{"formula": "PdIrMg₄La₂", "sg": "Amm2, No. 38", "xc": "DFT (r2SCAN)", "PDOS(EF) of lanthanum 5d orbitals per eV per atom of La": 1.00, "PDOS(EF) of lanthanum 4f orbitals per eV per atom of La": 0.13, "PDOS(EF) of iridium 5d orbitals per eV per atom of Ir": 0.37, "PDOS(EF) of palladium 4d orbitals per eV per atom of Pd": 0.10}
{"formula": "AlCuSrS₃", "sg": "P2₁/m, No. 11", "xc": "DFT (r2SCAN)", "per-atom electron population of the occupied Cu(3d) states": 9.8, "mean energy of the filled copper 3d states measured from the valence band edge [eV]": -2.37, "per-atom electron population of the occupied Al(3p) states": 1.7, "per-atom electron population of the occupied S(3p) states": 5.0, "mean energy of the filled sulfur 3p states measured from the valence band edge [eV]": -3.76}